Calculated properties

When Sr₂ZnO₂Br₂ (space group I4/mmm) is calculated with r2SCAN+rVV10 shifted to the HSE06 gap, the onset of direct absorption at 1 per μm is 5.10 eV, the calculated onset above band gap is 1.84 eV, the onset of direct absorption at 10 per μm is 5.62 eV, the direct absorption at 589 nm is 0.00 per μm and the efficiency of an ideal solar cell 0.5 μm thick by direct absorption is 0.0 %. We ran r²SCAN on Mg₂In₃Sn₄ (space group C2/m) and found that its elastic constant (C46) is -16.9 GPa. We ran r²SCAN on Mg₂CdO₃ (space group Cc) and found that its elastic constant (C11) is 191 GPa, its elastic constant (C12) is 94.3 GPa, its elastic constant (C13) is 72.3 GPa, its elastic constant (C22) is 190 GPa, its elastic constant (C23) is 76.0 GPa and its elastic constant (C33) is 196 GPa. We ran r²SCAN on InV₃O₉ (space group C2/c) and found that its electrons per atom (filled shells, In 5s) is 0.5, its band centre from the valence band top (filled shells, In 5s) is -4.94 eV, its electrons per atom (filled shells, In 5p) is 0.6, its band centre from the valence band top (filled shells, In 5p) is -3.31 eV, its electrons per atom (filled shells, V 3d) is 2.9 and its band centre from the valence band top (filled shells, V 3d) is -2.99 eV. We ran r²SCAN on PdAu₂Al₂ (space group Cmc2₁) and found that its shear modulus is 33.8 GPa, its Young's modulus is 93.5 GPa, its Poisson ratio is 0.39, its density is 11.5 g/cm³, its hydrostatic bulk modulus is 133 GPa and its universal anisotropy index is 0.63. We ran r²SCAN on CaAuGa (space group Pnma) and found that its electrons per atom (filled shells, Au 5d) is 9.6, its band centre from the Fermi level (filled shells, Au 5d) is -5.00 eV, its electrons per atom (filled shells, Ga 4s) is 1.5, its band centre from the Fermi level (filled shells, Ga 4s) is -6.23 eV, its electrons per atom (filled shells, Ga 4p) is 2.8 and its band centre from the Fermi level (filled shells, Ga 4p) is -2.46 eV. We ran r2SCAN+rVV10 on SrTa3Se6 (space group P63/mcm) and found that its absorption of a small sphere in water (400 to 700 nm) is 7.7 μm²/μm³ and its absorption of a small sphere in water (700 to 1350 nm) is 0.37 μm²/μm³. We ran r²SCAN on Ti₄CrTc₅ (space group P4/mmm) and found that its unscreened plasma energy of free electrons is 5.68 eV, its least unscreened plasma energy over polarisations is 4.45 eV, its lowest plasmon is 11.11 eV, its sunlight absorbed by an opaque piece is 36 %, its daylight through a 10 nm film is 17 % and its width of hyperbolic range is 0.00 eV. We ran r²SCAN on UCuAsN (space group P4/nmm) and found that its interband ε2 (3 eV) is 10 and its interband ε2 (5 eV) is 9.9. When LaCoB (space group P4/nmm) is calculated with r2SCAN+rVV10, the reflectance (450 nm) is 42 %, the reflectance (550 nm) is 51 %, the reflectance (633 nm) is 47 % and the reflectance (650 nm) is 47 %. We ran r²SCAN on Ca₃Au₈Si₃ (space group C2/m) and found that its nearest neighbours (Au–Si) is 2.40 Å and its nearest neighbours (Ca–Au) is 3.01 Å. When Y₃Pd₃In₂Sn (space group Amm2) is calculated with r²SCAN, the states at the Fermi level per eV per atom of its element (Y 4d) is 0.73, the states at the Fermi level per eV per atom of its element (Pd 4d) is 0.13, the states at the Fermi level per eV per atom of its element (In 5s) is 0.027, the states at the Fermi level per eV per atom of its element (In 5p) is 0.54, the states at the Fermi level per eV per atom of its element (Sn 5s) is 0.022 and the states at the Fermi level per eV per atom of its element (Sn 5p) is 0.34. We ran r2SCAN+U on Li4FeRhO6 (space group C2) and found that its energy of formation is -1.77 eV/atom. When BaSr2TeO6 (space group R-3) is calculated with r²SCAN, the field gradient Vzz (Ba) is 11.5 ×10²¹ V/m², the field gradient's asymmetry (Ba) is 0.00, the quadrupole coupling size (Ba) is 65.8 MHz, the highest NQR line (Ba) is 32.9 MHz, the field gradient Vzz (Sr) is 6.29 ×10²¹ V/m² and the field gradient's asymmetry (Sr) is 0.00. When Er₂FeSi₂ (space group C2/m) is calculated with r²SCAN, the interband ε2 (3 eV) is 12 and the interband ε2 (5 eV) is 9.5. When RbCrSnTe₃ (space group P2₁/m) is calculated with r2SCAN+rVV10, the mean spins with what they induce (Cr) is 3 μB. When CuTaS₂ (space group P6₃mc) is calculated with r²SCAN, the interband onset is 1.18 eV, the sunlight absorbed by an opaque piece is 59 %, the daylight through a 10 nm film is 30 %, the width of hyperbolic range is 0.00 eV and the mean interband ε2 from 800 to 2500 nm is 1.5. When CaMg₁₄CoO₁₆ (space group P4/mmm) is calculated with r2SCAN+U, the hole mass (along c) is 4.8 m_e. We ran r²SCAN on Y₂ZrInN (space group P4/mmm) and found that its electrons per atom (filled shells, Y 4d) is 1.9, its band centre from the Fermi level (filled shells, Y 4d) is -2.33 eV, its electrons per atom (filled shells, Zr 4d) is 2.8, its band centre from the Fermi level (filled shells, Zr 4d) is -2.03 eV, its electrons per atom (filled shells, In 5s) is 1.1 and its band centre from the Fermi level (filled shells, In 5s) is -6.12 eV. We ran r2SCAN+rVV10 shifted to the HSE06 gap on Ba₂Ce₃Se₈ (space group C2/m) and found that its calculated onset above band gap is 0.15 eV, its onset of direct absorption at 10 per μm is 2.07 eV, its direct absorption at 589 nm is 12 per μm and its efficiency of an ideal solar cell 0.5 μm thick by direct absorption is 21.8 %. We ran r²SCAN on Fe₂B (space group Fddd) and found that its mean Bader basin volume (Fe) is 9.7 Å³ and its mean Bader basin volume (B) is 8.1 Å³. We ran r2SCAN shifted to the HSE06 gap + SOC on BiAsSe₃ (space group P2₁/m) and found that its refractive index at 589 nm (perpendicular to the bc plane) is 4.32, its refractive index at 589 nm (along b) is 5.14 and its refractive index at 589 nm (along c) is 5.63. We ran r2SCAN+rVV10 on Y₆BiP₄ (space group Cmcm) and found that its nearest neighbours (Y–P) is 2.70 Å and its nearest neighbours (Y–Bi) is 3.10 Å. When PtGe₁₃Si₁₇P (space group P1) is calculated with r²SCAN, the plasma frequency is 1.55 eV, the rms Fermi velocity is 3.61 ×10⁵ m/s, the resistivity times mean free path is 80.3 ×10⁻¹⁶ Ω m², the lowest plasma frequency is 0.72 eV, the highest plasma frequency is 2.38 eV and the resistivity times mean free path along best axis is 36.0 ×10⁻¹⁶ Ω m².